First-principles data

Crystal, Symmetry, Method, Calculated band gap [eV]
Ga₂SSb₂SeTe₄, P2/m, HSE06+D3(BJ), 0.00